DFT results

compound	symmetry	system	functional	theoretical direct gap E$_g$,dir [eV]
monoclinic SrGa$_2$O$_4$ (strontium gallate)	C2	at the lattice parameters of SrAl$_2$O$_4$	HSE06	4.923
rhombohedral Sr$_4$N$_2$HI	R$\bar{3}$m	at the lattice parameters of Ba$_4$N$_2$HI	HSE06	2.571